Computed values

HSE06 (partly with r2SCAN force constants) + T-matrix and Boltzmann transport predicts that a Sb substitutional on C (Sb_{C}) in β-SiC (charge +1, no free-carrier scattering, 1e20 defects/cm³) (remark: the same calculation in r2SCAN missed its lab check on dopants that give free carriers; the defect's scattering is probably a little low) has a mean defect scattering rate of 2 THz phonons of 1.8 ns⁻¹, a mean defect scattering rate of 3 THz phonons of 24 ns⁻¹, a mean defect scattering rate of 4 THz phonons of 640 ns⁻¹, a mean defect scattering rate of 6 THz phonons of 84 ns⁻¹, a mean defect scattering rate of 8 THz phonons of 120 ns⁻¹ and a mean defect scattering rate of 12 THz phonons of 110 ns⁻¹.